Calculated properties

1. Cl₈Ga₂LiTl (R3̄): r2SCAN + SOC magnitude of the valence-band spin splitting 0.00 meV, VB spin-splitting coefficient α 0.00 eV Å, spin-orbit-induced spin splitting in the conduction band 0.00 meV, spin-splitting parameter α of the conduction band 0.00 eV Å
2. H₄NO₇V₃ (P1̄): r2SCAN+U+rVV10 electron effective mass m* 7.30 m₀
3. CaO₄Te (I4₁/a): HSE06 calculated direct gap E_g^dir 4.14 eV, calculated E_gap with SO coupling 4.14 eV, calculated smallest same-k valence-to-conduction gap with SOC 4.14 eV
4. Ba₃Ca₃Cr₂N₈ (P2₁2₁2₁): r2SCAN shifted to the HSE06 gap refractive index n_a at 589 nm 2.69, b-axis refractive index at 589 nm 2.67, n_c(589 nm) 2.69